DFT results

Ba2UMnO6 (Fm-3m), uranium-site tungsten, site fraction 1/4 by HISS (remark: doubtful) -> calculated largest gap near EF 2.107 eV
AlNbO4 (P2/c), neutral vacant aluminum site, supercell of 48 atoms by DFT (PBEsol) -> calculated largest gap near EF 3.239 eV, calculated E_LUMO − E_HOMO 0.000 eV
Ti5Ta5Si6 (Amm2), neutral vacant titanium site (8-fold site), 32-atom host supercell, chemical potentials taken from the elemental phases by r2SCAN meta-GGA -> formation enthalpy 2.67 eV
In2Se (P21/m) by r2SCAN meta-GGA -> Debye temperature from elastic constants 201.8 K
La3Pd3Ge (Imm2) by DFT (PBEsol) -> density of electronic states g(E) within roughly 0.2 eV on either side of the Fermi level 0.606 states/eV per atom, G_Hill 18.70 GPa, Hill-averaged Young's modulus 51.88 GPa, Poisson's ratio (Voigt–Reuss–Hill average) 0.387, polycrystalline P-wave velocity 3.550 km s⁻¹, polycrystalline shear wave velocity 1.524 km s⁻¹
NbTi3O8 (Cm) by DFT (PBEsol) -> density of electronic states g(E) within roughly 0.4 eV on either side of the Fermi level 0.539 states/eV per atom
SnSb2Te4 (R-3m), antimony-site ruthenium, site fraction 1/8 by r2SCAN+rVV10 -> lattice parameter a 4.291 Å, lattice parameter c 41.13 Å, doped-site bond distance d_avg, averaged over the 6 nearest neighbours 2.735 Å, atomic volume change ΔΩ/Ω0 -4.128 %
YNi4Ga2Al (11-20) surface (R-3m), 8.0 Å thin film by r2SCAN meta-GGA -> average nearest-neighbor distance 2.418 Å, film thickness (nucleus to nucleus) 6.212 Å, smallest interatomic separation 2.303 Å